Computed values

amorphous InGaZnO4, O atom (bonded to 1 In, 1 Ga and 2 Zn at 1.83 to 2.23 Å), defect-free, quenched sample 8 | r2SCAN with semicore states (remark: such values missed their lab check; a learned potential made the glass) | C_Q(¹⁷O) 3.13 MHz
amorphous In-Ga-Zn oxide (In:Ga:Zn = 2:2:1), O atom (of a hydroxyl; neighbours In at 2.08 Å (which has 5 O), In at 2.26 Å (6 O), In at 2.59 Å (5 O); H at 0.986 Å; 0.99 Å from the defect) at interstitial H (charge -1; as a hydroxyl; nearest metals In at 2.6 Å, In at 2.6 Å, In at 2.7 Å, Ga at 2.8 Å and In at 2.8 Å) | LAK on r2SCAN geometries (remark: such values missed their lab check; a learned potential made the glass; it may ionize in a larger cell; metals trap two of the electrons, and in HSE06 such forms are almost never as stable as charge +1) | C_Q(¹⁷O) -5.28 MHz | electric-field-gradient (EFG) asymmetry η 0.72